When AlGeSe in R-3m, no. 166 (gap: HSE06) is calculated with r2SCAN with the gap of HSE06, with independent particles, the thickness for an optical density of 3 at 193 nm is 41 nm, the film's refractive index n at 193 nm is 1.77 and the film's extinction coefficient k at 193 nm is 2.61.

When Sr2CuCoN2 in P42/mnm (gap: HSE06) is calculated with r2SCAN, with independent particles, the thickness for an optical density of 3 at 193 nm is 111 nm, the film's refractive index n at 193 nm is 1.48 and the film's extinction coefficient k at 193 nm is 0.97.

We ran r2SCAN with the gap of HSE06, with independent particles on Ag2SnTe2Se in Cmc21 (gap: HSE06) and found that its thickness for an optical density of 3 at 193 nm is 58 nm, its film's refractive index n at 193 nm is 1.75 and its film's extinction coefficient k at 193 nm is 1.84.

When laitakarite (Bi4Se2S) (gap: HSE06) is calculated with r2SCAN+D4, with independent particles, the thickness for an optical density of 3 at 193 nm is 79 nm, the film's refractive index n at 193 nm is 0.73 and the film's extinction coefficient k at 193 nm is 1.45.

We ran r2SCAN, with independent particles on NiVTe2 in Pmna (gap: HSE06) and found that its thickness for an optical density of 3 at 193 nm is 70 nm, its film's refractive index n at 193 nm is 1.76 and its film's extinction coefficient k at 193 nm is 1.54.

We ran r2SCAN+rVV10 with the gap of HSE06, with independent particles on stannite Cu2ZnSiTe4 (gap: HSE06) and found that its thickness for an optical density of 3 at 193 nm is 47 nm, its film's refractive index n at 193 nm is 2.04 and its film's extinction coefficient k at 193 nm is 2.23.

We ran r2SCAN+rVV10 with the gap of HSE06, with independent particles on PbHoCuSe3 in Pnma, no. 62 (gap: HSE06) and found that its thickness for an optical density of 3 at 193 nm is 51 nm, its film's refractive index n at 193 nm is 1.61 and its film's extinction coefficient k at 193 nm is 2.13.

When Nd3Ni2Ge2 in Pbcm, no. 57 (gap: HSE06) is calculated with r2SCAN, with independent particles, the thickness for an optical density of 3 at 193 nm is 49 nm, the film's refractive index n at 193 nm is 1.45 and the film's extinction coefficient k at 193 nm is 2.24.

When Y6As5 in C2/m, no. 12 (gap: HSE06) is calculated with PBEsol, with independent particles, the thickness for an optical density of 3 at 193 nm is 50 nm, the film's refractive index n at 193 nm is 1.62 and the film's extinction coefficient k at 193 nm is 2.14.

When β-Ta2N (gap: HSE06) is calculated with r2SCAN, with independent particles, the thickness for an optical density of 3 at 193 nm is 52 nm, the film's refractive index n at 193 nm is 2.27 and the film's extinction coefficient k at 193 nm is 2.01.

When NdRh6Sb4 in P-6m2, no. 187 (gap: HSE06) is calculated with r2SCAN+rVV10, with independent particles, the thickness for an optical density of 3 at 193 nm is 54 nm, the film's refractive index n at 193 nm is 1.93 and the film's extinction coefficient k at 193 nm is 1.95.

When Ba11Cd8Bi14 in C2/m (gap: HSE06) is calculated with r2SCAN, with independent particles, the thickness for an optical density of 3 at 193 nm is 64 nm, the film's refractive index n at 193 nm is 0.89 and the film's extinction coefficient k at 193 nm is 1.77.

We ran r2SCAN, with independent particles on Fe2Rh5Si in Pbam (gap: HSE06) and found that its thickness for an optical density of 3 at 193 nm is 62 nm, its film's refractive index n at 193 nm is 1.41 and its film's extinction coefficient k at 193 nm is 1.76.

We ran r2SCAN, with independent particles on ZnBiAs in P1, no. 1 (gap: HSE06) and found that its thickness for an optical density of 3 at 193 nm is 54 nm, its film's refractive index n at 193 nm is 0.89 and its film's extinction coefficient k at 193 nm is 2.10.

We ran r2SCAN, with independent particles on MgTiIn2 in P4/mmm, no. 123 (gap: HSE06) and found that its thickness for an optical density of 3 at 193 nm is 47 nm, its film's refractive index n at 193 nm is 0.62 and its film's extinction coefficient k at 193 nm is 2.45.

When YCuIn2 in I4/mmm, no. 139 (gap: HSE06) is calculated with PBEsol, with independent particles, the thickness for an optical density of 3 at 193 nm is 53 nm, the film's refractive index n at 193 nm is 0.87 and the film's extinction coefficient k at 193 nm is 2.14.

We ran r2SCAN, with independent particles on TiB in Pnma (gap: HSE06) and found that its thickness for an optical density of 3 at 193 nm is 50 nm, its film's refractive index n at 193 nm is 1.62 and its film's extinction coefficient k at 193 nm is 2.14.

We ran r2SCAN+rVV10, with independent particles on SrCu4As2 in R-3m, no. 166 (gap: HSE06) and found that its thickness for an optical density of 3 at 193 nm is 53 nm, its film's refractive index n at 193 nm is 1.96 and its film's extinction coefficient k at 193 nm is 2.01.

We ran r2SCAN+rVV10 with the gap of HSE06, with independent particles on La3O3Se in R-3, no. 148 (gap: HSE06) and found that its thickness for an optical density of 3 at 193 nm is 89 nm, its film's refractive index n at 193 nm is 2.36 and its film's extinction coefficient k at 193 nm is 1.17.

When SmThN2 in R-3m, no. 166 (gap: HSE06) is calculated with PBEsol, with independent particles, the thickness for an optical density of 3 at 193 nm is 57 nm, the film's refractive index n at 193 nm is 2.44 and the film's extinction coefficient k at 193 nm is 1.81.

We ran r2SCAN, with independent particles on PrZn5 in P6/mmm (gap: HSE06) and found that its thickness for an optical density of 3 at 193 nm is 56 nm, its film's refractive index n at 193 nm is 0.59 and its film's extinction coefficient k at 193 nm is 2.09.

We ran r2SCAN, with independent particles on ScTiO in P4/nmm, no. 129 (gap: HSE06) and found that its thickness for an optical density of 3 at 193 nm is 87 nm, its film's refractive index n at 193 nm is 1.38 and its film's extinction coefficient k at 193 nm is 1.25.

When A15 V3Co (gap: HSE06) is calculated with r2SCAN+rVV10, with independent particles, the thickness for an optical density of 3 at 193 nm is 43 nm, the film's refractive index n at 193 nm is 0.89 and the film's extinction coefficient k at 193 nm is 2.61.

When Nd5Co2O12 in C2/m, no. 12 (gap: HSE06) is calculated with r2SCAN, with independent particles, the thickness for an optical density of 3 at 193 nm is 132 nm, the film's refractive index n at 193 nm is 2.21 and the film's extinction coefficient k at 193 nm is 0.79.